{"compound": "gaseous RhMe(CO)", "system": "name: carbonyl(methyl)rhodium", "method": "binary-encounter-Bethe (BEB) theory on Hartree-Fock orbitals with an ωB97M-V threshold", "remark": "not checked against measurements; Hartree-Fock's electronic state may differ from DFT's", "total cross section for ionization by electron impact at 50 eV [Å²]": 11.1, "total cross section for ionization by electron impact at 70 eV [Å²]": 11.9, "total cross section for ionization by electron impact at 100 eV [Å²]": 11.8, "total cross section for ionization by electron impact at 200 eV [Å²]": 9.70, "total cross section for ionization by electron impact at 500 eV [Å²]": 5.90, "total cross section for ionization by electron impact at 1000 eV [Å²]": 3.63}
{"compound": "methylated a-SiO₂ representing SiOCH, with surface densities of 2.8 nm⁻² for Si-CH₃ and 1.4 nm⁻² for OH", "system": "dicarbonyl(cyclopentadienyl)(ethyl)ruthenium adsorbed on a full inhibitor layer of bis(dimethylamino)dimethylsilane (bound by SiMe2(NMe2)2 + H* → SiC4H12N* + C2H7N; 0.7 per nm²), 1.45 nm² cell", "method": "rev-vdW-DF2//r²SCAN+rVV10", "remark": "not checked against measurements; one patch of a glass that a learned potential made; the slab may have a lower form", "molecular ΔE_ads (negative for binding) [eV]": -0.59}
{"compound": "unsupported 8-cation-layer (011) slab cleaved from ferroelectric o-ZrO₂ (Pca21)", "system": "polar axis c, with 1 × (O replaced by NH) on each face per 38 Å² cell, faces named by its polarization as cut", "method": "r²SCAN+rVV10", "remark": "not checked against measurements; the film left that phase as it relaxed, and what it became depends on the search", "mean nearest-neighbor cation–anion distance in cation layer 1 from the polarization's positive face [Å]": 2.128, "mean nearest-neighbor cation–anion distance in cation layer 2 from the polarization's positive face [Å]": 2.152, "mean nearest-neighbor cation–anion distance in cation layer 3 from the polarization's positive face [Å]": 2.126, "mean nearest-neighbor cation–anion distance in cation layer 4 from the polarization's positive face [Å]": 2.132, "mean nearest-neighbor cation–anion distance in cation layer 5 from the polarization's positive face [Å]": 2.132, "mean nearest-neighbor cation–anion distance in cation layer 6 from the polarization's positive face [Å]": 2.126}
{"compound": "antipolar orthorhombic (Pbca) Hf₀.₅Zr₀.₅O₂ co-doped with 12.5 cat.% Y and 12.5 cat.% Nb", "system": "stress-free, one quasi-random Hf12Zr12Y4Nb4O64 cell", "method": "DFT (PBEsol)", "remark": "not checked against measurements", "calculated band-gap energy (counting any defect levels) [eV]": 2.97}
{"compound": "N-covered Cu(111) at a coverage of 9.1 N atoms/nm², starting from the clean surface", "system": "reaction N(g) → N(surface), 0.66 nm² cell", "method": "RPBE//r²SCAN+rVV10", "remark": "r2SCAN+rVV10 missed its lab check; a rebuilt layer, which a real surface needn't reach", "mean differential reaction energy over the range from zero to this coverage [eV]": -3.72}
{"compound": "N on O's site in amorphous In-Ga-Zn oxide (In:Ga:Zn = 1:1:2)", "system": "at an O site originally bonded to Ga at 1.83 Å, Zn at 1.95 Å, Zn at 1.97 Å, Zn at 2.05 Å, Fermi level at the conduction band minimum, against ½N2 and ½O2", "method": "HISS", "remark": "a learned potential made the glass; not checked against measurements, and a related check on crystals missed; a single hole may be bound too weakly; one site in one model", "formation energy in charge state 0 [eV]": 5.18}
{"compound": "an O vacancy near the interface of amorphous Al2O3 on amorphous SiO2", "system": "4.5 Å into the amorphous SiO2 from interface 2, at a site bonded to 2 Si", "method": "hybrid DFT (HSE06)", "remark": "one site in one model", "net spin polarization N↑ − N↓ in charge state +2 [μ_B]": 0.00, "nearest Si–Si spacing across the vacancy for q = +2 [Å]": 4.12}
{"compound": "bare TiN(100)", "system": "reaction [C4H9O3P]H* + MoCl5 → [C4H9O3P]MoCl4* + HCl at a full inhibitor layer of butylphosphonic acid (bound by BuPO3H2 → PC4H10O3* + ½ H2; 5.6 per nm²), less one molecule per cell,, 1.78 nm² cell", "method": "optB88-vdW//r²SCAN+rVV10", "remark": "not checked against measurements; an unconfirmed saddle; the adsorbed precursor is ionized, so this holds only at about one per cell", "Ea from the adsorbed state [eV]": 1.24}
{"compound": "hexagonal tantalum nitride (TaN)", "space_group": "P-6m2", "system": "interstitial O (Oᵢ) diffusion", "method": "DFT (r2SCAN)", "remark": "not checked against measurements; a lower path may have been missed", "diffusion barrier along [001] without ZPE correction [eV]": 4.23, "ZPE-corrected diffusion barrier along [001] [eV]": 4.18}
{"compound": "non-crystalline Si₃N₄ with surface concentrations [NH₂] = 4.3 nm⁻² and [NH] = 4.3 nm⁻²", "system": "etch step (*N)2SiF2 + HF(g) + NH3(g) → (*N)SiF3 + *NH + NH3(g) (HF breaking the Si-N back bond, with NH3 as the proton's relay; once the site has reacted with 1 HF), at the Si that starts bonded to F at 1.59, F at 1.61, N at 1.73 and N at 1.75 Å, whose 1.75 Å bond breaks, 1.16 nm² cell", "method": "r²SCAN+rVV10", "remark": "one patch of a glass that a learned potential made; one site of one small amorphous model; the surface is metastable, as it has a lower form", "ZPE correction to the activation energy from the adsorbed state [eV]": 0.09, "ZPE correction to ETS (referenced to the separated reactants) [eV]": 0.24, "zero-point correction ΔE_ZPE to the adsorption energy of the co-adsorbed reactant pair [eV]": 0.16}
{"compound": "gaseous SbPhCl2", "system": "name: dichloro(phenyl)antimony", "method": "ωB97M-V//ωB97X-D3(BJ)", "C 2p character of the vertically ionized orbital [%]": 95, "RMS radius of the vertically ionized orbital [Å]": 1.9}
{"compound": "amorphous In-Zn oxide (In:Zn = 1:3)", "system": "Zn atom (neighbours O at 1.97, 1.97, 2.00 and 2.04 Å; nearest metal Zn at 2.87 Å; 3.69 Å from the defect) at an O vacancy (charge +2; the missing O was bonded to 3 In and 1 Zn; nearest metals In at 2.0 Å, In at 2.2 Å, In at 2.6 Å, Zn at 2.8 Å and Zn at 2.9 Å)", "method": "r²SCAN ΔSCF", "remark": "not checked against measurements; a learned potential made the glass; includes a lasting rearrangement of the glass; without the cell's charged background, about 0.2 eV higher per unit of positive charge", "Zn 2p BE shift vs. mean Zn BE of the defect-free film [eV]": 0.11}
{"compound": "w-AlN:Lu with Lu at 33.3% of cation sites", "system": "(0001) film at 0% biaxial strain, one quasi-random Al32Lu16N48 cell, single domain", "method": "r²SCAN+rVV10", "remark": "this method missed its lab check", "effective piezoelectric coefficient d33,f of a clamped film along the film normal [pm/V]": 9.46}
{"compound": "a single Mo adatom on Rh(111) under 3% of biaxial tension", "method": "DFT (PBEsol)", "remark": "not checked against measurements", "lowest hopping diffusion barrier [eV]": 0.489}
{"compound": "tetragonal HfSiO₄", "space_group": "I4₁/amd", "system": "Si-site Ti", "method": "hybrid DFT (HSE06)", "remark": "less sure for a partly filled d or f shell; a charge may not be stable; the carriers may be the host's own; the host's gap may be too narrow; this method missed its lab check", "E(2+/0) - E_VBM [eV]": 0.12, "E_CBM - E(2+/0) [eV]": 7.10, "E(−/2−) - E_VBM [eV]": 7.07, "E_CBM - E(−/2−) [eV]": 0.15}
{"compound": "In-Ga-Zn oxide (amorphous, 1:3:2 metal atomic ratio)", "system": "O atom (bonded to 1 Ga and 2 Zn at 1.87 to 2.04 Å), defect-free, quenched sample 7", "method": "DFT (r2SCAN)", "remark": "such values missed their lab check; a learned potential made the glass", "¹⁷O quadrupole coupling C_Q (eQV_zz/h) [MHz]": 1.96, "quadrupole asymmetry parameter η": 0.81}
{"compound": "Si(100)-(2×1):Cl with one Cl on each dimer atom", "system": "etch step (*Ge)SiCl3 + Cl(g) → *Ge• + SiCl4(g) (Cl• breaking the last Si-Ge back bond, from the Si side; once the site has reacted with 2 Cl2; Ge in place of two of the site's Si neighbours), 1.18 nm² cell", "method": "HSE06-D3(BJ)//r²SCAN+rVV10 with a CCSD(T) cluster correction", "remark": "not checked against measurements; includes the strain of a crowded layer; without the halogen atom's spin-orbit coupling", "binding energy of the reactant on the surface before reaction (negative if bound) [eV]": -0.12}
{"compound": "[Ru(HO₂)(H₂O)₅]³⁺ complex in water", "system": "octahedral, triplet, ligand bound by 1 O, protonated at O; ligand, in any protonation state: peroxide", "method": "B3LYP-D4/C-PCM with no outer waters", "remark": "a structure keeps a stray imaginary mode; a ligand is largely a radical, so the oxidation state is only formal", "Ru–O(ligand) distance [Å]": 1.934, "d_min(Ru–OH2) [Å]": 2.014, "longest Ru–water bond distance [Å]": 2.086}
{"compound": "bare NiSi(010), in the setting Pnma, whose b is the shortest axis", "system": "surface Si atom (bonded to 4 Ni and Si, and to F and Mo of the adsorbate; 0.1 Å above the adsorbate-free surface's top heavy atom) beside reacted MoF6 (split into F4Mo (on Ni and Si) and 2 × F (on Si)), coverage 0.89 per nm²", "method": "r²SCAN+rVV10", "remark": "the thin slab distorts; the surface is metastable, as it has a lower form; other products may be lower", "min. Si-Ni bond distance [Å]": 2.30, "Si-Ni bond length (max) [Å]": 2.42, "length of the Si–Si bond [Å]": 2.60, "length of the Si-F bond to the adsorbed species [Å]": 1.73, "length of the Si-Mo bond to the adsorbed species [Å]": 2.51}
{"compound": "wurtzite GaN with Sb on 16.7% of the cation sites", "system": "stress-free, one quasi-random Ga40Sb8N48 cell", "method": "r²SCAN+rVV10", "remark": "the gap is narrow, which makes responses unsure", "effective IR-active phonon frequency for E ⊥ c [cm⁻¹]": 393, "effective polar optical phonon frequency parallel to the c axis [cm⁻¹]": 401}
{"compound": "decomposition of surface-bound CNH₂ to surface-bound CNH and hydrogen adatom on Ni(111)", "method": "RPBE//rev-vdW-DF2", "forward barrier Ea,fwd, referenced to the adsorbed reactant [eV]": 1.50}
{"compound": "monoclinic Ga₂O₃", "system": "C in an interstitial position, net spin 1 μB at charge +3 and 0 μB at charge +2, in a metastable form at charge +2", "method": "DD-r²SCAN", "remark": "one charge is never the lowest (negative U); a lower electronic state was found; one vibration describes it poorly; the host also self-traps holes; such barriers missed their lab check, and real ones can be far lower", "Eb,p (classical, CC diagram, q = +2 before capture) [eV]": 0.12, "Marcus hole-capture barrier, q = +2 [eV]": 0.06}
{"compound": "a-In-Zn-O (cation ratio In:Zn = 5:1)", "system": "O atom (bonded to 3 In and 1 Zn; 3.14 Å from the defect) at an O vacancy (charge 0; the missing O was bonded to 4 In; nearest metals In at 2.0 Å, In at 2.1 Å, In at 2.3 Å, In at 2.4 Å and In at 3.5 Å)", "method": "DFT (r2SCAN)", "remark": "not checked against measurements; a learned potential made the glass; it may ionize in a larger cell; with the core hole its sign may differ", "O 1s BE shift (initial state only) vs. mean O BE of the defect-free film [eV]": 0.18, "initial-state O 1s core-level shift (CLS) from the same atom's binding energy in the pristine structure [eV]": -0.13}
{"compound": "F interstitial in an amorphous In-Ga mixed oxide (In:Ga = 1:1 by moles of metal)", "system": "charge -1, as a fluoride ion, with F bonded to In at 2.22 Å, In at 2.35 Å, In at 2.53 Å", "method": "DFT (r2SCAN)", "remark": "a learned potential made the glass", "highest harmonic vibrational frequency of the defect atoms (host fixed) [cm⁻¹]": 336, "Bader effective charge of that F [e]": -0.81}
{"compound": "cleavage of the Si–Si bond in the Si cluster model SiH₂(SiH₃)-SiH₃ by aqueous NH₂O⁻", "system": "3 further explicit waters, etchant at 1 mol/L, associative path", "method": "ωB97M-V/SMD//B3LYP-D4", "remark": "this method missed its lab check; the change with temperature is unreliable", "free energy of activation ΔG_act (80 °C, max. rise from reactants or any prior minimum) [kJ mol⁻¹]": 71.8, "common logarithm of the transition-state theory (TST) rate per bond per second in 1 molar etchant at 80 °C": 2.2}
{"compound": "Cl on the Si site at the (114)[1-10] symmetric tilt grain boundary in C11b MoSi₂", "system": "one solute atom per 0.81 nm²", "method": "DFT (PBEsol)", "remark": "not checked against measurements; the fracture surfaces are metastable", "solute-induced change in the work of separation per solute atom in the Rice-Wang model, solute staying where cleavage leaves it (negative = embrittling) [eV]": -2.25}
{"compound": "clean (0001) facet of Ru", "system": "reaction RuCpEt(CO)2 → C9H9O2Ru* + H* (by C-H scission; RuCpEt(CO)2 = dicarbonyl(cyclopentadienyl)(ethyl)ruthenium) at a full inhibitor layer of butanethiol (bound by BuSH → C4H9S* + ½ H2; 5.7 per nm²), less one molecule per cell,, 1.57 nm² cell", "method": "optB88-vdW//r²SCAN+rVV10", "remark": "not checked against measurements", "reaction energy with the products still adsorbed, referenced to the separated reactants [eV]": 0.17}
{"compound": "CH₃CHCH₂_ads on iridium (111)", "method": "detailed balance with unit sticking on optB88-vdW//rev-vdW-DF2", "remark": "the same calculation in rev-vdW-DF2 missed its lab check on binding energies", "log10 of the thermal desorption rate constant k_des in s⁻¹ at 200 °C": 4.0, "log10 of the thermal desorption rate constant k_des in s⁻¹ at 300 °C": 6.3, "log10 of the thermal desorption rate constant k_des in s⁻¹ at 400 °C": 8.0}
{"compound": "Sc(CH3C(O)CHC(CH2)O)(acac)2 adsorbed on Al/Sc-terminated Al3Sc(111)", "system": "acac: acetylacetonate", "method": "rev-vdW-DF2", "remark": "this method missed its lab check", "formation energy w.r.t. Sc(s) + CH₄(g) + H₂O(g) + H₂(g) [eV]": 7.40}
{"compound": "monoclinic indium gallium zinc oxide (InGaZnO₄)", "space_group": "P2/m", "system": "Li–H complex (Li_Zn–Hᵢ), Ga and Zn ordered in rows, charge +1, spin 1/2, about C1 symmetry, nucleus: O with 2 Ga at 1.91 to 2.11 Å and 2 Zn at 1.97 to 2.02 Å, 2.65 Å from the atom with the most spin", "method": "hybrid DFT (HSE06)", "net p-electron spin within the atom's projector augmented-wave sphere [electrons]": 0.052}
{"compound": "amorphous AlOF", "system": "reaction AlI* + 2 F* → Al vacancy + AlF2I(g) at a top Al atom (originally bonded to 4 F and 2 O), in a rebuilt form of the surface, 1.39 nm² cell", "method": "rev-vdW-DF2//r²SCAN+rVV10", "remark": "not checked against measurements; one site of one small amorphous model", "energy change on desorption of the etch product [eV]": 4.65}
{"compound": "monoclinic HfO2", "space_group": "P21/c", "system": "interstitial B, charge 0, spin 1/2, about C1 symmetry, nucleus: B with 2 O at 1.48 to 1.50 Å and 3 Hf at 2.36 to 2.74 Å, part of the defect and with the most spin", "method": "r²SCAN on HSE06 geometries", "remark": "this charge is never the stable one", "boron-11 quadrupole coupling constant (QCC) [MHz]": -2.14, "spin-up minus spin-down electron count in the atom's Voronoi cell [electrons]": 0.417}